Calculated properties

r2SCAN meta-GGA gives half-Heusler BiPdHo an absorption of a small sphere in water (400 to 700 nm) of 10 μm²/μm³ and an absorption of a small sphere in water (700 to 1350 nm) of 2.3 μm²/μm³.

r2SCAN+rVV10 predicts that ScCuCaTe3 (C2/m, #12) has a quadrupole coupling size (Cu) of 6.31 MHz, a highest NQR line (Cu) of 3.29 MHz, a field gradient Vzz (Sc) of 1.28 ×10²¹ V/m², a field gradient's asymmetry (Sc) of 0.01, a quadrupole coupling size (Sc) of 6.79 MHz and a highest NQR line (Sc) of 1.45 MHz.

HSE06 hybrid DFT predicts that Sn2SrBa2As4 (C2/m, #12) has a computed band gap with spin-orbit coupling of 0.00 eV.

r2SCAN meta-GGA predicts that Ga8Eu3 (Immm, #71) has an elastic constant (C11) of 119 GPa, an elastic constant (C12) of 36.1 GPa, an elastic constant (C13) of 36.4 GPa, an elastic constant (C22) of 64.9 GPa, an elastic constant (C23) of 35.4 GPa and an elastic constant (C33) of 129 GPa.

r2SCAN+rVV10 gives C10H18MnN2O8 (P21/c, #14) a distance to the next valence band of its spin of 0.00 eV.

r2SCAN+rVV10 predicts that C8H12CuN6O8 (P21/c, #14) has an energy above hull of 413 meV/atom, a cohesive energy of 4.46 eV/atom and a density of 1.98 g/cm³.

r2SCAN meta-GGA gives Pt3Na4 (P6/mmm, #191) a formation energy of -0.27 eV per atom.

r2SCAN+rVV10 gives IrPd2Se6 (C2/m, #12) a states at the Fermi level per eV per atom of its element (Pd 4d) of 0.098, a states at the Fermi level per eV per atom of its element (Ir 5d) of 0.31 and a states at the Fermi level per eV per atom of its element (Se 4p) of 0.25.